Crystal, Symmetry, System, Method, Remark, Electron affinity [eV]
InGa3Sb4, R3m, "(11-20) facet, 4.5 Å thick film", DFT (PBE), -, 3.85
magnesium monosulfide, P6_3mc, "(10-10) facet, 3.4 Å thick film", HSE06@PBE, -, 2.29
zinc-blende tin monocarbide, F-43m, "(110) facet, H-capped slab of thickness 5.4 Å", WC, -, 2.35
ilmenite-type zinc tin trioxide, -, "(0001) facet, 4.7 Å thick film", PBE+D3, -, 3.78
SnGeTe2, C2/m, "(11-20) facet, 4.3 Å thick film", DFT (PBEsol), -, 3.94
InGa2N3, Imm2, "(010) facet, 10.0 Å thick film", rev-vdW-DF2, -, 5.28
PbWS4, I4_1/a, "(001) facet, 15.5 Å thick film", DFT-LDA, -, 5.36
boron antimonide, Fmm2, "sheet, 3 monolayers", HSE06 hybrid DFT, "doubtful: the cells may differ in a second way, such as a distortion that only some of them made, so their differences needn't come from the stated change", 4.64
potassium aluminium molybdate, P-3m1, "(10-10) facet, 9.7 Å thick film", HSE06@PBE, -, 5.52
yttrium trichloride, C2/m, "sheet, 2 monolayers", rSCAN, -, 3.39
CdZnTe2, R3m, "(11-20) surface, 9.0 Å film", DFT (PBEsol), -, 3.80
InGaAsSb, P3m1, "(11-20) facet, 6.4 Å thick film", DFT-LDA, -, 4.81
InGaSeTe, -, sheet, HSE06@PBE, doubtful, 3.63
sodium bismuth disulfide, R-3m, "(11-20) facet, 6.1 Å thick film", HSE06 hybrid DFT, -, 3.85
In2GaSb3, I-4m2, "(100) facet, 4.6 Å thick film", DFT (PBE), -, 4.01
boron nitride, -, "neutral nitrogen vacancy in a sheet, +1.6% in-plane biaxial strain, 32-atom supercell", optB88-vdW, -, 2.87